[HSE06 hybrid DFT] Pb₈S₅SeTe₂ [P2/m], [001] axis strained uniaxially by +4.5%: d_max from S to its first coordination shell = 3.124 Å, mean transverse strain ε_trans = -1.378 %
[PET-OMat-S (machine-learned potential)] MnMg₃O₄ [Pmmm]: volume = 10.1 Å3/atom
[MACE-MPA-0 (machine-learned potential)] ZnMnLa₂As₂S₂ [P-4m2]: volume = 22.9 Å3/atom
[DFT (PBEsol)] GaIn₄B₂P₇ [Imm2] (remark: doubtful: the gap is so narrow that the bands may be crossed or inverted): computed minimum direct band gap = 0.087 eV
[MS0] MgNiSn2O6 [R3] (remark: doubtful: it includes the strain energy of another functional's geometry): enthalpy of formation = -1.93 eV atom⁻¹
[PBEsol+DMFT] In₅MnLa [P4/mmm], ε_biax = +1% in the (100) plane: maximum long-time d-shell magnetic moment in the paramagnetic phase = 2.958 Bohr magnetons, largest instantaneous d-electron local moment = 3.226 Bohr magnetons
[r2SCAN meta-GGA] MgBr2 [I-42d] (remark: doubtful): hole effective mass (harmonic mean over directions) = 4.194 mₑ
[rev-vdW-DF2] VTaCSe2 [P3m1] (remark: doubtful: it includes the strain energy of another functional's geometry): enthalpy of formation = -0.77 eV atom⁻¹
[DFT (PBEsol)] Tl₂CsOCl [P4/mbm]: enthalpy of formation = -0.93 eV atom⁻¹
[MACE-MPA-0+D3(BJ) (machine-learned potential)] KBaHgSb [P42/mmc]: volume = 34.7 Å3/atom
[DFT (PBEsol)] KCd2BO3F2 [R32]: electron effective mass m* = 0.55 mₑ
[HSE06 hybrid DFT] Li8Sn [I4/mmm] (remark: doubtful: it includes the strain energy of another functional's geometry): enthalpy of formation = -0.18 eV atom⁻¹
[MACE-MPA-0 (machine-learned potential)] SrAg₂O₂ [P-3m1] (remark: without LO-TO splitting): highest Γ-point phonon frequency = 334 cm-1
[HSE06 hybrid DFT] fergusonite lutetium niobate [C2/c] (remark: doubtful): electron effective mass m* = 1.40 mₑ
[DFT (PBEsol)] Cu2PbS2Te [Imm2], at 1 GPa: density of states within about 0.2 eV of the Fermi energy = 0.718 states/eV per atom
[HSE06 hybrid DFT] Ir₆AgNi [P4/mmm], constrained to the PtAgIr₆ lattice: density of states within about 0.2 eV of the Fermi energy = 0.636 states/eV per atom, spin polarization near EF = -29.40 %, G_VRH = 110.5 GPa, E_Hill = 290.7 GPa, second-order elastic constant C11 = 373.5 GPa, second-order elastic constant C12 = 206.2 GPa